chalcopyrite MgSiN2 (I-42d) by DFT-PBE (remark: doubtful: it includes the strain energy of another functional's geometry) => energy relative to the Pna21 phase 28.98 meV atom⁻¹
rhombohedral Sc₂O₃ (#160) by MACE-MPA-0 (machine-learned potential) => energy relative to the Pna21 phase 60.89 meV atom⁻¹
monoclinic ZnGeN₂ (#14) by DFT (LDA) (remark: doubtful: it includes the strain energy of another functional's geometry) => energy relative to the Pna21 phase 84.34 meV atom⁻¹
monoclinic Li₃CuF₆ (#14) by SevenNet-0 (machine-learned potential) => energy relative to the Pna21 phase 12.38 meV atom⁻¹